Q: What does r²SCAN+rVV10 give for the reaction O-H* + MoO2Cl2 → O-MoO2Cl* + HCl at a full inhibitor layer of tris(dimethylamino)(methyl)silane (bound by SiMe(NMe2)3 + H* → SiC5H15N2* + C2H7N; 1.4 per nm²) on amorphous SiO₂ surface with an OH density of 4.1 nm⁻² (A = 1.45 nm² per cell) (remark: not checked against measurements; one patch of a glass that a learned potential made; the slab has a lower form)?
A: The ΔETS (vs. separated reactants) is 0.01 eV, the transition-state energy relative to the adsorbed state is 0.65 eV, the adsorbed-product state energy with respect to the isolated reactants is -0.05 eV and the overall energy change of reaction from isolated reactants to isolated products is 0.02 eV.